Simulation summary

- Pca2₁ HfO2 with Ga on 9.38% and V on 9.38% of the cation sites, fully relaxed (zero stress), one Hf26Ga3V3O64 SQS realization, single ferroelectric domain, Voigt axes 1 ∥ long lattice vector and 3 ∥ P counted from fluorite: LDA (remark: not checked against measurements; functionals disagree widely) clamped-film piezoelectric coefficient d33,f along c -5.32 pm/V
- diffusion of the interstitial O along the coincidence interface of Si-terminated CoSi2(111) with β-Si3N4(0001), matched at 4:1 surface cells, rotated by 0°, Si3N4 strained by -1.2% and -1.2%: r2SCAN (remark: this method missed its lab check; an idealized interface; depends on the coverage, as the cell is narrow) energy of the defect at the boundary minus that of the same defect in bulk CoSi2 -2.37 eV